molybdenite (MoS₂) (P6₃/mmc, no. 194), sulfur-site nitrogen, 2H polytype, at the measured lattice, charge 0, C3v symmetry, local vibrational mode: the 2nd highest of 3, 2-fold degenerate / DFT-r2SCAN / harmonic vibrational wavenumber: 558 cm^-1 / harmonic mode frequency computed with fewer finite displacements for comparison across exchange-correlation functionals: 562 cm^-1 / localised-mode wavenumber in the harmonic approximation for ¹⁵N rather than ¹⁴N on the defect's N site: 541 cm^-1
Si, hydrogen interstitial next to the carbon interstitial, charge +1, Cs symmetry, local vibrational mode: the highest of 7, mainly a stretch of C-H / HSE06 at r2SCAN's lattice / vibrational wavenumber in the harmonic approximation using a cell with 64 sites and a single k point: 2994 cm^-1
SiO₂ (amorphous, surface OH: 4.1 nm⁻²), loss peak (mostly the bend of OH bonded to Hf and Si) in the infrared difference spectrum (after less before, reacting groups only, field normal to the surface, 20 cm-1 line width) of the step O-H* + O-HfCl3* → (O)2HfCl2* + HCl (earlier: HfCl4 binds at O-H and loses Cl as HCl), 1.5 nm² supercell / r2SCAN+rVV10 (remark: such values missed their lab check in r2SCAN+rVV10; one small patch, and a learned potential made the glass; the product may have lower forms) / ω_harm: 1212 cm^-1
monoclinic HfO₂ (P2₁/c, no. 14), hafnium-site silicon next to hafnium-site lutetium, charge -1, C1 symmetry, local vibrational mode: the 2nd highest of 2, mainly a stretch of O-Si / PBEsol at r2SCAN's lattice (remark: its lab check passed, but had no case like this; may lie within the host's longitudinal optical band) / harmonic vibrational wavenumber: 831 cm^-1
wurtzite AlN (P63mc), vacancy of Al next to interstitial H, charge 0, Cs symmetry, local vibrational mode: the highest of 3, mainly a stretch of N-H / HSE06 at r2SCAN's lattice (remark: the ground state's spin is unsure) / harmonic vibrational wavenumber: 3364 cm^-1
GaN(0001) with NH₂ and NH₃ coadsorbed in a 3:1 ratio and occupying all top-layer Ga sites, band of the N-H stretch of hydrogen-bonded NH2 bonded to Ga (3 modes per cell), 1.0 nm² supercell / rev-vdW-DF2 (remark: the slab has an unscreened polarization field) / intensity-weighted harmonic frequency ΣI_iω_i/ΣI_i: 3207 cm^-1
OH-terminated α-Al₂O₃(0001) with 15.3 bridging OH nm⁻², band of the Mo-O stretch of O bonded to Al and Mo (one mode per cell) at the reacting site after the step O-H* + MoF6 → O-MoF5* + HF, 1.4 nm² supercell / rev-vdW-DF2 (remark: such values missed their lab check in r2SCAN+rVV10; the product may have lower forms) / ω_harm: 837 cm^-1
β-Si₃N₄, silicon-site carbon next to silicon-site aluminum, charge -1, Cs symmetry, local vibrational mode: the 2nd highest of 2, in a phonon gap / DFT-r2SCAN (remark: its lab check passed, but had no case like this) / harmonic vibrational wavenumber: 782 cm^-1 / harmonic frequency with ¹³C substituted for ¹²C at the defect C atom: 775 cm^-1
gaseous WO2Br, name: bromodioxotungsten / ωB97X-D3(BJ) / mode 1 harmonic frequency (6 modes sorted low to high): 86 cm^-1 / mode 2 harmonic frequency (6 modes sorted low to high): 144 cm^-1 / mode 3 harmonic frequency (6 modes sorted low to high): 262 cm^-1 / mode 4 harmonic frequency (6 modes sorted low to high): 365 cm^-1 / mode 5 harmonic frequency (6 modes sorted low to high): 1019 cm^-1 / mode 6 harmonic frequency (6 modes sorted low to high): 1078 cm^-1
monoclinic ZrO₂ (P2₁/c, no. 14), hydrogen interstitial next to the hydrogen interstitial, charge 0, C1 symmetry, local vibrational mode: the highest of 4, mainly a stretch of H-H / PBEsol at r2SCAN's lattice / harmonic vibrational wavenumber: 3944 cm^-1
gaseous MoSF, name: fluorosulfidomolybdenum / ωB97X-D3(BJ) / mode 1 harmonic frequency (3 modes sorted low to high): 124 cm^-1 / mode 2 harmonic frequency (3 modes sorted low to high): 580 cm^-1 / mode 3 harmonic frequency (3 modes sorted low to high): 646 cm^-1
gaseous ZrH2F⁺, singlet, cation of: fluorodihydridozirconium / ωB97X-D3(BJ) / mode 1 harmonic frequency (6 modes sorted low to high): 419 cm^-1 / mode 2 harmonic frequency (6 modes sorted low to high): 456 cm^-1 / mode 3 harmonic frequency (6 modes sorted low to high): 550 cm^-1 / mode 4 harmonic frequency (6 modes sorted low to high): 784 cm^-1 / mode 5 harmonic frequency (6 modes sorted low to high): 1868 cm^-1 / mode 6 harmonic frequency (6 modes sorted low to high): 1891 cm^-1
InP, indium-site boron, charge 0, Td symmetry, local vibrational mode: the highest of 2, 3-fold degenerate / RPBE at r2SCAN's lattice / vibrational wavenumber in the harmonic approximation using a cell with 64 sites and a single k point: 508 cm^-1
gaseous TaCl3, name: tantalum trichloride / ωB97X-D3(BJ) (remark: a ground state's spin is unsure) / mode 1 harmonic frequency (6 modes sorted low to high): 34 cm^-1 / mode 2 harmonic frequency (6 modes sorted low to high): 85 cm^-1 / mode 3 harmonic frequency (6 modes sorted low to high): 91 cm^-1 / mode 4 harmonic frequency (6 modes sorted low to high): 390 cm^-1 / mode 5 harmonic frequency (6 modes sorted low to high): 390 cm^-1 / mode 6 harmonic frequency (6 modes sorted low to high): 427 cm^-1
HfZrO4 (Pc), Ga on Hf's site next to interstitial H, polar orthorhombic phase, Hf and Zr in alternate (001) planes, charge -2, C1 symmetry, local vibrational mode: the 2nd highest of 3 / HSE06 at r2SCAN's lattice (remark: the structure may be metastable in r2SCAN) / harmonic vibrational wavenumber: 1381 cm^-1
diamond-cubic Ge (Fd-3m), interstitial C, at the measured lattice, charge +1, C2v symmetry, local vibrational mode: the highest of 2, mainly a stretch of Ge-C / DFT-HSE06 / vibrational wavenumber in the harmonic approximation using a cell with 64 sites and a single k point: 758 cm^-1